DFT results

Formula, Space group, Case, Theory, Remark, Result
Al3BP4, No. 215, -, PBE+D3(BJ), -, volume 18.1 Å³/atom
Nb(1 1 0), -, film 11.7 angstroms in thickness, WC, -, DOS within ~0.2 eV of E_F 1.427 states/eV per atom
W2Re(0 0 1), No. 69, film 13.2 angstroms in thickness, EAM (force field), -, surface energy σ 2.50 J m-2
orthorhombic MgSiN2(1 0 0), -, film 8.0 angstroms in thickness, PBE0@PBE, -, valence band maximum below the vacuum level 6.10 eV
epsilon-Au3In(1 0 0), -, film 7.1 angstroms in thickness, PW91, doubtful: it includes the strain energy of another functional's geometry, surface energy σ 0.47 J m-2
zincblende GaBi(1 1 0), -, film 11.2 angstroms in thickness, PBEsol, -, surface energy σ 0.43 J m-2
ordered Na0.5Li0.5C, No. 5, "neutral H interstitial defect (H_{i}), 24-atom simulation cell", r²SCAN, -, total magnetic moment per cell 1 μ_B; maximum spin magnetic moment on a single atom 0.335 μ_B
NbAl, P-6m2, "(11-20) surface, 5.9 Å film", PBE, -, WF 3.94 eV
Ga3AlPAs3, Pm, "neutral Ga-on-P antisite, 32-atom cell", PBEsol, -, calculated width of the largest electronic gap close to E_F 0.385 eV; calculated electronic gap between occupied and empty levels 0.000 eV
Cu3Au-type Pt3Cd(1 1 1), -, film 11.5 angstroms in thickness, r²SCAN, -, calculated energy gap 0.00 eV
In4GaP2Sb3, No. 8, -, PW91, doubtful: it includes the strain energy of another functional's geometry, E_form -0.16 eV per atom
CdI2-type FeBr2, P-3m1, "sheet, 2 layers", rev-vdW-DF2, -, WF 5.42 eV
AlCu, -, "(11-20)-cut slab, ~8 Å thick, outermost Al replaced by Sn", vdW-DF-cx, -, WF 4.58 eV
ordered Sr0.5Ca0.5O(11-20), No. 187, film 8.5 angstroms in thickness, PBEsol, -, valence band maximum below the vacuum level 2.39 eV
In2AlSb3, No. 6, -, r²SCAN, -, volume 33.2 Å³/atom
Sn3S4Se2, No. 12, "two-dimensional crystal, 2L", PBE+D3(BJ), -, mean NN distance 2.605 Å; vertical height h between the lowest and highest atoms 9.251 Å; avg. interlayer spacing 5.935 Å